Q: What does r2SCAN give for a (112̄0)-oriented surface of hexagonal GaTi₂ (#194)?
A: The adsorption energy of F by r2SCAN is -2.966 eV.

Q: What does r2SCAN give for a (100)-oriented surface of cubic La₃PbI₃ (#214) (remark: on (100), next to La)?
A: The barrier to splitting adsorbed H2 in r2SCAN is 0.66 eV, the barrier to splitting gaseous H2 in r2SCAN is 0.435 eV, the energy of H2's fragments side by side in r2SCAN is -0.20 eV and the transition-state energy for splitting H2 in r2SCAN is 0.44 eV.

Task: estimate the r2SCAN result for interstitial Cu in tetragonal Nb₃Ge₂ (#127).
Answer: binding energy of one added Cu atom -1.66 eV, volume that one added Cu atom takes up 11.8 Å³ and change of the cell's net moment with one Cu atom added 0.00 μB

Q: What does r2SCAN give for interstitial C in orthorhombic Sc₃Ge₄ (#63)?
A: The binding energy of one added C atom is -1.75 eV, the volume that one added C atom takes up is 5.3 Å³ and the change of the cell's net moment with one C atom added is 0.00 μB.